Calculated properties

## amorphous-phase InGaZnO4, O atom (bonded to 2 In, 1 Ga and 1 Zn; 2.80 Å from the defect) at interstitial H (charge -1; as a hydroxyl; nearest metals Ga at 2.5 Å, Ga at 2.7 Å, In at 2.7 Å, Zn at 2.7 Å and Ga at 2.8 Å)
DFT (r2SCAN) results
remark: not checked against measurements; a learned potential made the glass; it may ionize in a larger cell; metals trap two of the electrons, and in HSE06 such forms are almost never as stable as charge +1; includes a lasting rearrangement of the glass; without the cell's charged background, about 0.2 eV higher per unit of positive charge; with the core hole its sign may differ
O 1s binding energy shift in the initial-state approximation, relative to the O mean in the pristine film: 0.94 eV
initial-state ΔBE(O 1s) vs. the same atom without the defect: 0.25 eV